Simulation summary

## Ag2NiSn (F-43m)
DFT-PBE results
mean atomic volume: 17.1 Å3/atom